First-principles data

At the Boltzmann equation in r2SCAN level, GaAl3N4 [Pm] shows a wave-like tunneling fraction of the lattice thermal conductivity at room temperature from the Boltzmann transport equation with r2SCAN of 0.00 %, a lattice thermal conductivity anisotropy ratio κ_max/κ_min at room temperature (BTE, r2SCAN) of 1.42, a smallest eigenvalue of the κ_L tensor at room temperature (r2SCAN-BTE) of 123.00 W/m-K, an average frequency-normalised phonon linewidth at room temperature (Boltzmann transport, r2SCAN) of 0.20 % and a lattice thermal conductivity (κ_xx + κ_yy + κ_zz)/3 at room temperature in r2SCAN of 142.87 W/m-K.
According to Boltzmann equation in r2SCAN, RhAs2 (rhodium diarsenide) [No. 14] has a wave-like tunneling fraction of the lattice thermal conductivity at room temperature from the Boltzmann transport equation with r2SCAN of 0.00 %, a ratio of the largest to the smallest principal lattice thermal conductivity at room temperature calculated with r2SCAN of 1.21, a lowest directional κ_L at room temperature (r2SCAN) of 25.18 W/m-K, a mean relative phonon linewidth at room temperature (r2SCAN) of 0.2 % and a r2SCAN BTE lattice thermal conductivity at room temperature, averaged over x, y and z of 28.55 W/m-K.